{"compound": "non-crystalline In2O3", "system": "In atom (bonded to 6 O at 2.07 to 2.28 Å) (the lower in coupling of 2 such), sample 2, generated by quenching, no defect introduced", "method": "r2SCAN meta-GGA", "remark": "such values missed their lab check, which had only other elements; a learned potential made the glass", "¹¹⁵In NQCC (C_Q) [MHz]": -111, "quadrupolar asymmetry": 0.60}
{"compound": "a-InGaZnO4 (low density, 4.75 g/cc)", "system": "In atom (bonded to 4 O; to 5 O without the defect; 2.17 Å from the defect) at an O vacancy (charge +2; the missing O was bonded to 1 In, 1 Ga and 1 Zn; nearest metals Zn at 1.9 Å, In at 2.2 Å, Ga at 2.5 Å, Ga at 3.2 Å and Ga at 3.3 Å)", "method": "LAK on r2SCAN geometries", "remark": "such values missed their lab check, which had only other elements; a learned potential made the glass", "¹¹⁵In NQCC (C_Q) [MHz]": -206}
{"compound": "decomposition of adsorbed MoOI2 to adsorbed MoOI and adsorbed I on the silicon-terminated (10-11) face of hexagonal MoSi2", "method": "optB88-vdW//rev-vdW-DF2", "remark": "this method puts whole depositions too far uphill; the surface itself rearranges", "ΔE of reaction with adsorbates at infinite separation [eV]": -0.05}
{"compound": "orthorhombic SiTi", "space_group": "Pnma", "system": "F interstitial, p(HF) = p(H2) = 1 bar, assuming no compound formation", "method": "RPBE on rescaled r2SCAN geometries", "remark": "not checked against measurements", "log10 of the equilibrium concentration of dissolved F in atoms per host atom at 100 °C": -40.0, "log10 of the equilibrium concentration of dissolved F in atoms per host atom at 400 °C": -24.4, "log10 of the equilibrium concentration of dissolved F in atoms per host atom at 800 °C": -17.1}
{"compound": "amorphous indium gallium zinc oxide with an atomic ratio of In:Ga:Zn = 1:2:1", "system": "O atom (bonded to 1 In, 2 Ga and 1 Zn; 3.53 Å from the defect) at interstitial H (charge -1; as a hydroxyl; nearest metals Ga at 2.5 Å, Ga at 2.6 Å, Ga at 2.9 Å, Ga at 3.0 Å and Zn at 3.2 Å)", "method": "HSE06 on r2SCAN geometries", "remark": "such values missed their lab check; a learned potential made the glass; metals trap two of the electrons, and in HSE06 such forms are almost never as stable as charge +1", "¹⁷O QCC (C_Q) [MHz]": -2.63}
{"compound": "one excess Na atom in methyl-terminated silicate glass (SiCOH) having 2 methyl groups per 3 Si atoms", "system": "charge: 0, configurational average over supercells", "method": "PBEsol on r2SCAN geometries", "remark": "not checked against measurements; the glass is a bond-switching model; charge or spin leaves the guest in some cells", "migration energy barrier to a distance of 10 Å, referenced to the lowest site [eV]": 0.38}
{"compound": "monoclinic HfO2", "space_group": "P2_1/c", "system": "Hf-site Zr, neutral charge state", "method": "HSE06 (partly with r2SCAN force constants) + T-matrix", "remark": "not checked against measurements; the host's anharmonic force constants fit less well than usual", "resonance frequency for phonon scattering [THz]": 8.2}
{"compound": "Cu(100), with half a layer of Cl in fourfold hollows (c(2×2))", "system": "reaction BuSH → SBu* + H* (by S-H scission, on the surface's metal atoms; BuSH = butanethiol), lateral cell area: 1.01 nm²", "method": "r2SCAN+rVV10", "remark": "this method missed its lab check on barriers; other bonds change too", "Ea from the adsorbed state [eV]": 1.58, "transition-state energy relative to the separated reactants [eV]": 1.15}
{"compound": "SiH2(NHtBu)2 adsorbed on Si0.5Ge0.5(100)-(2×1), with one Cl on each dimer atom", "system": "adsorbed without dissociation, 0.41/nm²", "method": "r2SCAN+rVV10", "remark": "not checked against measurements; one random arrangement of the alloy", "ΔE_ads (negative means binding) [eV]": -0.50}
{"compound": "the reaction SiH3Cl* → SiH2Cl* + H* on Ni/Si-terminated NiSi(010) (axes b < a < c)", "method": "harmonic transition-state theory on RPBE//rev-vdW-DF2", "200 °C forward rate constant, log10(k/s⁻¹)": 11.8, "300 °C forward rate constant, log10(k/s⁻¹)": 12.1, "400 °C forward rate constant, log10(k/s⁻¹)": 12.2, "300 °C reverse rate constant per site at unit coverages, log10(k/s⁻¹)": 7.0, "base-10 logarithm of the reactive sticking coefficient at 300 °C": -2.8}
{"compound": "4H-CSi", "system": "F–N complex (F_{C}–N_{i}), 4H polytype, charge +1, spin 1/2, on the hexagonal site of C, about Cs symmetry, nucleus: Si with 4 C at 1.88 Å, 4.26 Å from the atom with the most spin", "method": "HSE06 hybrid DFT", "remark": "a lower, rearranged state exists", "N↑ − N↓ in the atom's Voronoi cell [electrons]": 0.017, "integrated s spin density inside the atomic PAW sphere [electrons]": 0.002, "p-orbital spin population in the atom's PAW sphere [electrons]": 0.010, "atomic d spin population ρd (PAW sphere) [electrons]": 0.002}
{"compound": "gas-phase dissociative electron attachment e⁻ + InMe2(CH2Ph) → InMe2 + CH2Ph⁻", "method": "ωB97M-V//ωB97X-D3(BJ)", "remark": "not checked against measurements", "thermochemical reaction threshold ΔE(0 K) [eV]": 1.40}